Calculated properties

Q: What does GGA-PBEsol give for Au2 Ca1 Ge1 Se2 Te2 [C2] (remark: doubtful)?
A: The one-third of the trace of the high-frequency dielectric tensor is 11.52 and the n_avg (long-wavelength limit, mean over directions) is 3.394.

Task: estimate the r²SCAN result for ordered KAuSe₀.₅S₀.₅ [Pmc2₁].
Answer: one-third of the trace of the high-frequency dielectric tensor 4.042 and n_avg (long-wavelength limit, mean over directions) 2.010

Q: What does BLYP give for Ag1 Cd1 Cs1 Te2 [I4̄m2] (remark: doubtful)?
A: The one-third of the trace of the high-frequency dielectric tensor is 7.000 and the n_avg (long-wavelength limit, mean over directions) is 2.646.

Task: estimate the GGA-PBEsol result for Cd1 S2 Se1 Zn2 [Imm2] (remark: doubtful).
Answer: one-third of the trace of the high-frequency dielectric tensor 6.715 and n_avg (long-wavelength limit, mean over directions) 2.591

Task: estimate the r2SCAN+D3(BJ)-ATM result for In1 Na5 O4 [C2/m].
Answer: one-third of the trace of the high-frequency dielectric tensor 3.192 and n_avg (long-wavelength limit, mean over directions) 1.787

Task: estimate the r²SCAN result for Ge2 Mg1 O5 [Cmcm].
Answer: one-third of the trace of the high-frequency dielectric tensor 3.521 and n_avg (long-wavelength limit, mean over directions) 1.877

Q: What does GGA-PBEsol give for ordered Mg₀.₁₂₅Zn₀.₈₇₅O [P3m1] (-1.5% equibiaxial strain in (0001)) (remark: doubtful)?
A: The one-third of the trace of the high-frequency dielectric tensor is 4.752 and the n_avg (long-wavelength limit, mean over directions) is 2.180.

Q: What does GGA-PBEsol give for Ag2 Ba1 Hf1 S1 Se3 [P1] (remark: doubtful: the cells may differ in a second way, such as a distortion that only some of them made, so their differences needn't come from the stated change)?
A: The one-third of the trace of the high-frequency dielectric tensor is 7.699.

Q: What does GGA-PBEsol give for Mg1 Se2 [Pnnm] (remark: doubtful)?
A: The one-third of the trace of the high-frequency dielectric tensor is 7.769 and the n_avg (long-wavelength limit, mean over directions) is 2.787.

Task: estimate the GGA-PBEsol result for Cd1 Te3 Zn2 [Cc] (+1.5% equibiaxial strain in (001)) (remark: doubtful).
Answer: one-third of the trace of the high-frequency dielectric tensor 9.206 and n_avg (long-wavelength limit, mean over directions) 3.034

Q: What does GGA-PBEsol give for ordered Mg₀.₅Cd₀.₂₅Zn₀.₂₅S [Amm2]?
A: The one-third of the trace of the high-frequency dielectric tensor is 5.079 and the n_avg (long-wavelength limit, mean over directions) is 2.254.

Q: What does GGA-PBEsol give for K2ThCu2S4 [C2/m] (+0.5% biaxial strain in the (100) plane) (remark: doubtful)?
A: The one-third of the trace of the high-frequency dielectric tensor is 6.038 and the n_avg (long-wavelength limit, mean over directions) is 2.457.